Task: estimate the r²SCAN+rVV10 result for a C atom (in C2H3O2; bonded to 2 O and C) of reacted acetic acid (split into C2H3O2 (on Zr) and H (on O)) on ZrO$_2$(001) (monoclinic, hydroxylated, bridging OH at 7.5 nm⁻²) (at a coverage of 0.93/nm²) (remark: other products may be lower).
Answer: shortest bond length C-O 1.25 Å, longest bond length C-O 1.28 Å, bond length C-C 1.50 Å and height above the adsorbate-free surface's top heavy atom 1.8 Å